Computed values

## Rh1 Ta3 in Fm-3m
HSEsol results
density of states within about 0.2 eV of the Fermi level: 0.325 states/eV per atom
mean Fermi velocity: 4.300 10⁵ m/s

## Ge4 Hf1 Ni2 Ti1 in P4mm, P = 10 GPa
SCAN results
density of states within about 0.2 eV of the Fermi level: 0.621 states/eV per atom